First-principles data

A hydroxyl's H at interstitial H (charge +1) in amorphous InGaZnO4 cooled from the melt at 270 K/ps was studied in LAK on r2SCAN geometries (remark: such values missed their lab check, which had only other elements; a learned potential made the glass; some sites include a lasting rearrangement of the glass), where its size of the quadrupole coupling C_Q of ²H (mean over 32 sites) equals 0.245 MHz, its size of the quadrupole coupling C_Q of ²H (lowest of 32 sites) equals 0.124 MHz, its size of the quadrupole coupling C_Q of ²H (highest of 32 sites) equals 0.307 MHz, its scatter (1σ) of the size of the quadrupole coupling C_Q of ²H (over 32 sites) equals 0.051 MHz, its size of the quadrupole coupling C_Q of ²H (mean over the 6 sites where its O is bonded to 2 In and 1 Zn) equals 0.252 MHz and its size of the quadrupole coupling C_Q of ²H (mean over the 4 sites where its O is bonded to 1 In and 1 Ga) equals 0.237 MHz.